[PBEsol+DMFT] RuAlO₄ (P2₁/c, no. 14): largest long-lived d-shell local moment in the paramagnetic state = 2.222 μB, largest instantaneous d-shell magnetic moment = 2.577 μB
[HSE06] Fe₂PdNi(100) surface (I4/mmm, no. 139), 9.0-Å-thick slab: calculated band gap Eg = 0.0 eV
[PBEsol] RhAuCuZn(110) surface (F4̄3m, no. 216), 8.5-Å-thick slab: work function φ = 4.9 eV
[SCAN] Ga₃NP₂(100) surface (I4̄m2, no. 119), 3.6-Å-thick slab (remark: doubtful: it includes the strain energy of another functional's geometry): E_surf = 0.7 J/m2
[PBEsol] RhCoCu₂Al₆ (P3m1, no. 156), neutral antisite rhodium on the aluminum sublattice (Rh_Al) (next to 6 Al, 3 Co, 1 Cu and 1 Rh), 30-atom supercell, referenced to the pure elements: formation enthalpy = 0.9 eV
[rVV10+SOC] 1T-VSe₂, lead dopant on a vanadium site (Pb_V), dopant: Pb, 25%: electronic density of states near the Fermi level (within about 0.4 eV) = 0.651 states/eV per atom, total magnetic moment per cell = 3.477 μB, largest on-site spin moment = 1.279 μB, largest absolute orbital contribution to an atom's magnetic moment = 0.012 μB
[HISS] wurtzite GaN (P63mc): calculated max. energy gap near EF = 4.229 eV, calculated E_LUMO − E_HOMO = 4.229 eV [experiment: band gap = 3.4 eV (wurtzite, at Γ)]
[PBEsol] CaMgAu₂(110) surface (P4/mmm, no. 123), 4.8-Å-thick slab: work function φ = 3.2 eV
[PET-OMat-S (machine-learned potential)] MgP2 (Cmce), Sb substituting for P (3-fold site), 1 in 48: substitutional energy = 0.9 eV
[LAK] SrPtSb (P6̄m2, no. 187), neutral interstitial hydrogen (Hᵢ), 24-atom supercell: electronic density of states near the Fermi level (within about 0.4 eV) = 0.451 states/eV per atom
[LDA] kotulskite (PdTe) (P63/mmc), (10-10) surface, 3.6 Å film: work function φ = 4.9 eV
[BEEF-vdW] Sc₄BiTe₂Se (P2/m, no. 10): electronic density of states near the Fermi level (within about 0.4 eV) = 0.623 states/eV per atom
[r²SCAN+rVV10] ScGe2Sb3Te8 (Cm): V/N = 30 Å³/atom
[PBEsol] CeRu₂P₂ (I4/mmm, no. 139), neutral ruthenium vacancy (V_Ru), 25-atom supercell (remark: doubtful): electronic density of states near the Fermi level (within about 0.4 eV) = 1.460 states/eV per atom
[HSE06] BeLa3AlS7 (P63), Te substituting for S (site 1 of 3), 1 in 28: calculated max. energy gap near EF = 2.729 eV, calculated E_LUMO − E_HOMO = 2.729 eV
[mBEEF] BaHAt(100) surface (P4/nmm, no. 129), 11.8-Å-thick slab (remark: doubtful: it includes the strain energy of another functional's geometry): E_surf = 0.3 J/m2
[PBEsol] PtPdZn₄ (C2/m, no. 12): electronic density of states near the Fermi level (within about 0.2 eV) = 0.280 states/eV per atom, Hill-averaged shear modulus GH = 49.23 GPa, E_Hill = 133.4 GPa, νH = 0.355, longitudinal sound velocity vl (polycrystalline) = 4.410 km s⁻¹, polycrystalline transverse sound velocity = 2.089 km s⁻¹
[MACE-MPA-0 (machine-learned potential)] Mg₅Zn₃O₈ (P2/m, no. 10), neutral oxygen vacancy (V_O) (site 4 of 4), 32-atom supercell, referenced to the pure elements: formation enthalpy = 6.0 eV
[MGGAC] CsGaBiH(112̄0) surface (P3m1, no. 156), 9.1-Å-thick slab: valence band maximum below the vacuum level = 4.1 eV
[r2SCAN] Ag₁₂Ga₃Sn (P4/mmm, no. 123), silicon dopant on a gallium site (Si_Ga) (site 2 of 2), site fraction 1/6: mean distance between the dopant and its 12 nearest neighbours = 2.874 Å, relative change in mean atomic volume = -0.054 %
[PBEsol] Tl₂Te₃(010) surface (C2/c, no. 15), 6.5-Å-thick slab: electron affinity χ = 3.9 eV
[r2SCAN] perovskite RbCaH₃, yttrium dopant on a calcium site (Y_Ca), dopant: Y, 25%: calculated max. energy gap near EF = 3.322 eV, calculated E_LUMO − E_HOMO = 0.000 eV
[PBE0@PBE] vacancy-ordered double perovskite Cs₂TeCl₆(111) surface (Fm3̄m, no. 225), 12.0-Å-thick slab: electron affinity χ = 2.7 eV
[r2SCAN] MgCdSSe (P3m1), As substituting for S (next to 3 Cd and 1 Mg), 1 in 8: lattice parameter along the a axis = 4.187 Å, lattice parameter c = 13.72 Å, mean distance between the dopant and its 4 nearest neighbours = 2.608 Å, relative change in mean atomic volume = 0.847 %
[MS-PBEl] Sc₅Se₄S (Immm, no. 71), neutral selenium vacancy (V_Se) (site 2 of 2), 30-atom supercell: electronic density of states near the Fermi level (within about 0.4 eV) = 0.592 states/eV per atom
[PBEsol] Pd7Au2 (P-31m), neutral Pd-on-Au antisite, 27-atom cell: electronic density of states near the Fermi level (within about 0.4 eV) = 1.504 states/eV per atom
[LDA] KTe (P6̄2m, no. 189), strontium dopant on a potassium site (Sr_K) (site 1 of 2), site fraction 1/18 (remark: doubtful: it includes the strain energy of another functional's geometry): substitutional energy = -2.3 eV
[HSE12] RuTlTeO₆ (P312, no. 149), neutral interstitial lithium (Liᵢ), 27-atom supercell: total magnetic moment per cell = 4 μB, largest on-site spin moment = 1.207 μB
[PET-MAD-S 1.6 (machine-learned potential)] Ge₅S₂Se₂Te (Cm, no. 8), neutral germanium vacancy (V_Ge) (site 5 of 5), 30-atom supercell, referenced to the pure elements (remark: doubtful: it relaxed to a cell whose proportions differ from the given one's by over 8%): formation enthalpy = -0.2 eV
[PBEsol] W₂RuIr₄Cu(112̄0) surface (P3m1, no. 156), 6.8-Å-thick slab: E_surf = 3.4 J/m2
[rVV10] Nb₁₀SeO₃ (Amm2, no. 38) (remark: doubtful: the cell and its end members may not have kept one structure): ΔE_mix vs. I4/mmm Nb₅O₂ and I4/mmm Nb₅Se₂ = 41.19 meV atom⁻¹
[r²SCAN+rVV10] ZrTa₂MoS₈ (Pmm2, no. 25), neutral antisite molybdenum on the tantalum sublattice (Mo_Ta) (site 1 of 2), 24-atom supercell (remark: doubtful): total magnetic moment per cell = 2.995 μB, largest on-site spin moment = 1.163 μB